{"compound": "an As vacancy near the interface of pseudomorphic Al0.25Ga0.75As on GaAs(001)", "system": "5.0 Å into the Al0.25Ga0.75As from interface 1, at a site bonded to 1 Al + 3 Ga", "method": "r2SCAN meta-GGA", "remark": "one site in one model; one charge is only metastable; includes a wider rearrangement of the stack; not converged with the cell's size; the same calculation in HSE06 missed its lab check", "trap energy ET − EV for the -1/-2 transition, with respect to the GaAs valence band [eV]": 0.87}